Task: estimate the PET-OMAD-S (machine-learned potential) result for tetragonal OPd [P4_2/mmc].
Answer: shear modulus (VRH average) 33.87 GPa, E_Hill 95.17 GPa, C11 212.6 GPa, C12 98.79 GPa, C13 163.3 GPa and C33 325.3 GPa

Q: What does PET-OMAD-S (machine-learned potential) give for trigonal ordered Cd0.625Hg0.125Zn0.25Se [P3m1]?
A: The shear modulus (VRH average) is 16.32 GPa, the E_Hill is 44.41 GPa, the C11 is 73.30 GPa, the C12 is 43.99 GPa, the C13 is 37.34 GPa and the C33 is 94.54 GPa.

Task: estimate the MACE-MPA-0 (machine-learned potential) result for tetragonal CoHfMoTi [P4mm].
Answer: shear modulus (VRH average) 54.93 GPa, E_Hill 147.6 GPa, C11 253.6 GPa, C12 109.2 GPa, C13 104.2 GPa and C33 273.0 GPa

Q: What does PET-OMat-S (machine-learned potential) give for rhombohedral Al2O6Zn3 [R3m]?
A: The shear modulus (VRH average) is 53.58 GPa, the E_Hill is 144.8 GPa, the C11 is 231.1 GPa, the C12 is 140.4 GPa, the C13 is 104.1 GPa and the C33 is 302.4 GPa.

Q: What does PBEsol give for trigonal Cd3Hg3S5Se [P3m1]?
A: The shear modulus (VRH average) is 15.84 GPa, the E_Hill is 43.60 GPa, the C11 is 80.74 GPa, the C12 is 50.90 GPa, the C13 is 43.24 GPa and the C33 is 91.41 GPa.

Q: What does SevenNet-l3i5 (machine-learned potential) give for tetragonal Au2Ti3 [I4/mmm] (remark: doubtful: it relaxed to a cell whose proportions differ from the given one's by over 8%)?
A: The shear modulus (VRH average) is 31.11 GPa, the E_Hill is 85.26 GPa, the C11 is 116.8 GPa, the C12 is 90.51 GPa, the C13 is 109.0 GPa and the C33 is 188.6 GPa.

Q: What does PBEsol give for monoclinic Cd2O8Zr3 [C2/m]?
A: The shear modulus (VRH average) is 35.52 GPa, the E_Hill is 97.07 GPa, the Poisson's ratio (Hill) is 0.366, the polycrystalline P-wave velocity is 5.431 km s⁻¹ and the transverse elastic wave velocity in the polycrystal is 2.493 km s⁻¹.

Q: What does MACE-MPA-0 (machine-learned potential) give for tetragonal Sb2ScTi2Zr [I4mm]?
A: The shear modulus (VRH average) is 45.52 GPa, the E_Hill is 119.0 GPa, the C11 is 131.1 GPa, the C12 is 81.30 GPa, the C13 is 85.37 GPa and the C33 is 164.7 GPa.

Task: estimate the PBEsol result for GaBiTe2 [R-3m].
Answer: shear modulus (VRH average) 29.52 GPa, E_Hill 70.97 GPa, C11 76.89 GPa, C12 13.30 GPa, C13 28.80 GPa and C33 61.81 GPa

Task: estimate the MACE-MPA-0 (machine-learned potential) result for trigonal BaF6FeZn [P312].
Answer: shear modulus (VRH average) 16.38 GPa, E_Hill 44.44 GPa, C11 75.24 GPa, C12 46.68 GPa, C13 39.50 GPa and C33 65.31 GPa

Task: estimate the optPBE-vdW result for rhombohedral Ca2O6SrTe [R-3].
Answer: shear modulus (VRH average) 52.41 GPa, E_Hill 133.6 GPa, C11 189.6 GPa, C12 76.61 GPa and C13 50.99 GPa

Q: What does SevenNet-l3i5 (machine-learned potential) give for monoclinic Ag5InO4 [P2/m] (remark: doubtful: it relaxed to a cell whose proportions differ from the given one's by over 8%)?
A: The shear modulus (VRH average) is 21.35 GPa, the E_Hill is 59.57 GPa, the Poisson's ratio (Hill) is 0.395, the polycrystalline P-wave velocity is 3.899 km s⁻¹, the transverse elastic wave velocity in the polycrystal is 1.624 km s⁻¹ and the Debye temperature (elastic) is 223.1 K.

Task: estimate the MACE-MPA-0 (machine-learned potential) result for monoclinic GeO7SiY2 [P2_1/m].
Answer: shear modulus (VRH average) 53.47 GPa, E_Hill 136.8 GPa, maximum phonon frequency at Γ (simulation cell) 959.0 1/cm, ΔE_mix vs. P21/m Y2Si2O7 and P21/m Y2Ge2O7 -0.058 meV/atom, Poisson's ratio (Hill) 0.279 and polycrystalline P-wave velocity 6.384 km s⁻¹

In the lab, SiO2 (amorphous) shows a shear modulus of 30 GPa (288 K, fibre), a Poisson's ratio of 0.17 (glass) and a transverse speed of sound of 3764 m/s (293 K, fused silica). In the lab, SiO2 (amorphous, silica glass) shows a Young's modulus of 76 GPa. In the lab, SiO2 (phase not stated) shows a longitudinal speed of sound of 5.9 km/s (ceramic, density 2.63 g/cm3, plate impact tests). In the lab, SiO2 (α, P3121) shows a Debye temperature of 572 K (calorimetric, from low-temperature specific heat).
Q: What does PET-OMAD-S (machine-learned potential) give for SiO2 [C2221]?
A: The shear modulus (VRH average) is 25.31 GPa, the E_Hill is 51.54 GPa, the Poisson's ratio (Hill) is 0.018, the polycrystalline P-wave velocity is 4.877 km s⁻¹, the transverse elastic wave velocity in the polycrystal is 3.416 km s⁻¹ and the Debye temperature (elastic) is 444.5 K.

Task: estimate the PET-MAD-S 1.6 (machine-learned potential) result for tetragonal NbRh6V [P4/mmm].
Answer: shear modulus (VRH average) 133.7 GPa, E_Hill 337.5 GPa, C11 434.1 GPa, C12 102.1 GPa, C13 173.1 GPa and C33 361.6 GPa

Task: estimate the rVV10 result for rhombohedral BrH6IS2 [R3m].
Answer: shear modulus (VRH average) 7.80 GPa, E_Hill 19.98 GPa, C11 37.66 GPa, C12 13.09 GPa, C13 12.66 GPa and C33 12.19 GPa